the reaction MoOCl3* → MoCl3* + O* on Mo(110) precovered with 10.7 O per nm² (1.12 nm² cell) was studied in optB88-vdW//rev-vdW-DF2 (remark: the same calculation in rev-vdW-DF2 missed its lab check on clean surfaces' barriers; the layer has a lower arrangement that the search missed; the barrier may be far too high, as the path may not begin at the reactant's lowest pose; the layer rearranges into a higher form than its reference, and a lower one may exist; only an estimate, as no saddle converged), where its transition-state energy referenced to the vapour-phase reactant equals -1.40 eV and its TS energy shift, covered minus clean surface, gas-referenced equals 3.35 eV.
the reaction Ru(C6H6)(tmm)* → Ru(cyclo[CCHCHCHCHCH])(tmm)* + H* on Ru(0001) precovered with 10.1 H per nm² (1.59 nm² cell, tmm: trimethylenemethane) was studied in rev-vdW-DF2 (remark: this method missed its lab check on clean surfaces' barriers; the barrier may be too high, as the path starts above the reactants' lowest state; the search may have missed a lower arrangement of the layer; any barrier to entering the layer is left out), where its transition-state energy referenced to the vapour-phase reactant equals -0.76 eV.
the reaction H2* → 2 H* on Ir(211) precovered with 9.1 O per nm² (1.09 nm² cell) was studied in r²SCAN+rVV10//rev-vdW-DF2 (remark: the same calculation in rev-vdW-DF2 missed its lab check on clean surfaces' barriers; the layer has a lower arrangement that the search missed; the search may have missed a lower arrangement of the layer; the saddle is mainly another motion than the bond's breaking; the top lies below the separated reactants or products), where its transition-state energy referenced to the vapour-phase reactant equals -0.16 eV.
Within RPBE//rev-vdW-DF2, bond scission in (CH₃)₂NNH₂* to give N(CH₃)₂* and NH₂* on Rh(111) with a pre-existing PF₃ adlayer of density 3.0 nm⁻² (slab cell with a surface area of 1.01 nm²) (remark: the layer rearranges into a higher form than its reference, and a lower one may exist; any barrier to entering the layer is left out) is found to have a transition-state energy referenced to the vapour-phase reactant of 0.40 eV.
Within RPBE//rev-vdW-DF2, the reaction Ni(CH2CHCH2)2* → Ni(CH2CHCH2)(CH2CHCH)* + H* on Si-terminated NiSi2(111) precovered with 5.2 CH2CHCH2 per nm² (1.15 nm² cell) (remark: the layer has a lower arrangement that the search missed; the layer rearranges into a higher form than its reference, and a lower one may exist; the search may have missed a lower arrangement of the layer; any barrier to entering the layer is left out) is found to have a transition-state energy referenced to the vapour-phase reactant of 3.40 eV.
the reaction Ru(acac)3* → Ru(acac)2* + acac* on Al-terminated RuAl(100) precovered with 2.5 CH3 per nm² (1.61 nm² cell, acac: acetylacetonate) was studied in r²SCAN+rVV10//rev-vdW-DF2 (remark: the same calculation in rev-vdW-DF2 missed its lab check on clean surfaces' barriers; any barrier to entering the layer is left out; DFT didn't follow the whole path), where its transition-state energy referenced to the vapour-phase reactant equals -3.45 eV.
the reaction NiCp(NO)* → Ni(NO)* + (Cp)* on Al/Ni-terminated NiAl(110) precovered with 6.4 CH3 per nm² (slab cell with a surface area of 0.94 nm²) was studied in RPBE//rev-vdW-DF2 (remark: a lower path may have been missed; only an estimate, as no saddle converged), where its transition-state energy referenced to the vapour-phase reactant equals 2.31 eV.
Within optB88-vdW//rev-vdW-DF2, the reaction SiH2Cl2* → SiHCl2* + H* on Si-terminated CoSi2(111) precovered with 2.7 Me-amd per nm² (1.49 nm² cell, Me-amd: N,N'-dimethylacetamidinate) (remark: the same calculation in rev-vdW-DF2 missed its lab check on clean surfaces' barriers; the layer has a lower arrangement that the search missed; any barrier to entering the layer is left out) is found to have a transition-state energy referenced to the vapour-phase reactant of -0.84 eV.